crystal & symmetry & system & functional & remark & result \\
\hline
c-BN & - & phosphorus-on-boron substitution, neutral, 1e20 defects/cm³ & r2SCAN + T-matrix and Boltzmann transport & this method missed its lab check & lattice thermal conductivity at room temperature with a boundary scattering length of 20 nm 53.1 W m-1 K-1; lattice thermal conductivity at room temperature with a boundary scattering length of 100 nm 120 W m-1 K-1; lattice thermal conductivity at room temperature with a boundary scattering length of 1000 nm 214 W m-1 K-1 \\
alpha-quartz SiO2 & #154 & carbon-on-silicon substitution next to lithium at an interstitial site, charge -1, C1 symmetry, local vibrational mode: the 2nd highest of 3, an asymmetric O-C-O stretch, in a phonon gap & HSE06 at r2SCAN's lattice & its lab check passed, but had no case like this & ω_harm 1064 cm^-1 \\
5-layer stack of WSe2 in AbA CaC AcA CaC AcA stacking & - & sites lettered from the bottom, anions in capitals & rev-vdW-DF2 & not checked against measurements & calculated E_gap 1.03 eV \\
zinc-blende CdS & #216 & arsenic-on-cadmium substitution & r2SCAN with HSE06 band edges & a charge may not be stable; an unsure finite-size correction & E(3+/2+) - E_VBM 0.19 eV; E_CBM - E(3+/2+) 1.91 eV \\
β-Si3N4(0001) with 6.0 NH2 and 6.0 NH per nm² & - & band of the rock of CH3 bonded to O (2 modes per cell) at the reacting site after the step N-H* + Hf(MeCp)2Me(OMe) → N-Hf(MeCp)2(OMe)* + CH4, 1.5 nm² cell & rev-vdW-DF2 & not checked against measurements; the product may have lower forms & infrared band strength per cell for out-of-plane polarisation 0.0 km/mol \\
4H-SiC & P63mc & Au on C's site, on the 2b site with 4 Si neighbours at a mean 1.88 Å & r2SCAN with HSE06 band edges & such peaks were too low in GaN & PL peak position for radiative hole capture by the +1 charge state 1.45 eV \\
melt-quenched amorphous InGaZnO4 (quench rate 270 K/ps) & - & O atom (bonded to 1 In, 1 Ga and 1 Zn; 2.72 Å from the defect) at an O vacancy (charge +2; the missing O was bonded to 2 In and 2 Zn; nearest metals In at 2.4 Å, Zn at 2.4 Å, In at 2.4 Å, Zn at 2.5 Å and Zn at 3.2 Å) & r2SCAN & not checked against measurements; a learned potential made the glass; without the cell's charged background, about 0.2 eV higher per unit of positive charge; with the core hole its sign may differ & O 1s XPS binding energy shift (initial-state approximation) referenced to the mean of all O sites in the defect-free film -0.21 eV; initial-state chemical shift of the O 1s XPS binding energy from the same atom's defect-free value -0.16 eV \\
bare ruthenium(0001) & - & reaction HfCp(NMe2)3 → C11H22HfN3* + H* (by C-H scission; HfCp(NMe2)3 = (cyclopentadienyl)tris(dimethylamido)hafnium) at a full inhibitor layer of 2,2,6,6-tetramethyl-3,5-heptanedione (enol) (bound by Hthd → C11H19O2* + ½ H2; 1.9 per nm²), 1.57 nm² cell, gas at 10 Pa & transition-state theory on rev-vdW-DF2//r2SCAN+rVV10 & not checked against measurements; a product has no bond to the surface, and might desorb; assumes that the H is carried off; with estimated vibrations & common logarithm of the net per-site reaction rate in s⁻¹ at 150 °C, competition from other reactions ignored -25.5; common logarithm of the net per-site reaction rate in s⁻¹ at 250 °C, competition from other reactions ignored -22.0; common logarithm of the net per-site reaction rate in s⁻¹ at 350 °C, competition from other reactions ignored -19.5 \\
surface reaction Al(CH3)2(ads) + WBr5(ads) → Al(CH3)2Br(ads) + WBr4(ads) on W(110) & - & - & harmonic transition-state theory on RPBE//rev-vdW-DF2 & close to its periodic image, so may depend on the cell's size; only an estimate, as no saddle converged; a reactant or product has no intact minimum & base-10 logarithm of the per-site forward rate constant in s⁻¹ at 200 °C and unit coverages 10.1; base-10 logarithm of the per-site forward rate constant in s⁻¹ at 300 °C and unit coverages 10.3; base-10 logarithm of the per-site forward rate constant in s⁻¹ at 400 °C and unit coverages 10.5 \\
decomposition of chemisorbed or physisorbed CH3N to surface-bound CH2N and H on Hf/N-terminated HfN(100) & - & - & rev-vdW-DF2 & not checked against measurements; the program warned about an electronic state & Δ_rE for separately adsorbed species 0.10 eV \\
tetragonal Cu-Al compound CuAl2 & #140 & germanium diffusing by the vacancy mechanism, on Al's site, paired with a vacancy of Al & optB86b-vdW on r2SCAN geometries & the same calculation in r2SCAN missed its lab check & activation energy for diffusion with a frozen-in vacancy concentration 0.50 eV \\
rutile SnO2 & #136 & silicon-on-tin substitution, charge +1, spin 1/2, about C2v symmetry, nucleus: Sn with 6 O at 2.05 to 2.12 Å, 3.64 Å from the atom with the most spin, mean of 2 alike & DD-PBE0 on HSE06 geometries & the isotropic part lacks core polarization & Fermi contact term of the ¹¹⁹Sn hyperfine interaction 15.8 MHz; axial hyperfine parameter b(¹¹⁹Sn) in A∥ = a + 2b -0.51 MHz \\